Computed values

When Ti6VMoC4 (#160) is calculated with LDA, the density of states within about 0.4 eV of the Fermi level is 0.776 states/eV per atom.
When the (100) facet of La4SnSe3 (#139) (film 9.2 angstroms in thickness) is calculated with HISS (remark: doubtful), the density of states within about 0.2 eV of the Fermi level is 0.256 states/eV per atom.
When the (100) facet of Li5CuO4 (#12) (film 6.7 angstroms in thickness) is calculated with HSE06, the mean distance to the nearest neighbour is 1.799 Å, the distance between the film's outermost nuclei is 6.424 Å and the shortest distance between two atoms is 1.736 Å.
We ran PBEsol on a sheet of ScBr3 and found that its electron affinity is 4.1 eV.
We ran r²SCAN on Co6NiAgCu4 (#8) and found that its density of states within about 0.4 eV of the Fermi level is 0.739 states/eV per atom, its spin polarisation near the Fermi level is -62.54 %, its shear modulus (Hill average) is 64.92 GPa, its Young's modulus (Hill average) is 172.6 GPa, its largest spin moment on one atom is 1.995 μB and its energy of mixing from Co3AgCu2 and Co3NiCu2 in the Amm2 structure is 15.50 meV/atom.
We ran PET-OMAD-S (machine-learned potential) on an As_Sb center (site 1 of 3) in In8P5Sb3 (#1) (1 in every 6 substituted) and found that its substitution energy is -0.4 eV.
When MgCo4Sn6 (I-42m) is calculated with N12, the density of states within about 0.4 eV of the Fermi level is 0.455 states/eV per atom.
When Ni2AlSiGe2 (#1) is calculated with PBEsol, the density of states within about 0.4 eV of the Fermi level is 0.249 states/eV per atom and the energy of mixing from Ni2AlGe3 and Ni2AlSi3 in the C2221 structure is 9.893 meV/atom.
When a Na_Ga center in tetragonal AgGaS2 (1 in every 10 substituted) is calculated with r2SCAN-L (remark: doubtful: it includes the strain energy of another functional's geometry), the substitution energy is 1.9 eV.
We ran PBEsol on the (010) facet of SrYAgSe3 (#11) (film 8.2 angstroms in thickness) and found that its surface energy is 0.7 J/m2.
When La2Pd6Al (R-3m) is calculated with MACE-MPA-0 (machine-learned potential), the formation energy is -0.9 eV/atom.
We ran vdW-DF-cx on ScSb3Se3Te3 (#8) and found that its calculated widest gap near the Fermi level is 0.314 eV and its calculated gap between filled and empty levels is 0.314 eV.